First-principles data

formula & case & theory & remark & result \\
\hline
Sb_3/β-Si$_{3}$N$_{4}$(0001) (bare surface) & lowest flat-lying form & r2SCAN+rVV10 & the surface is metastable, as it has a lower form & shortest Sb-Sb distance in the cluster 2.92 Å; d$_{min}$ to surface N 2.10 Å; total Bader charge of the cluster 1.69 e; total Hirshfeld spin moment of the cluster 0.0 Bohr magnetons; adhesion energy relative to the free cluster frozen in its supported geometry (positive = bound) 6.87 eV \\
supported Sb_2 cluster on 1L SnS$_{2}$ (1T polytype) & lowest flat-lying form & r2SCAN+rVV10 & - & shortest Sb-Sb distance in the cluster 2.72 Å; d$_{min}$ to surface S 2.46 Å; total Bader charge of the cluster 0.67 e; total Hirshfeld spin moment of the cluster 0.0 Bohr magnetons; adhesion energy relative to the free cluster frozen in its supported geometry (positive = bound) 0.55 eV \\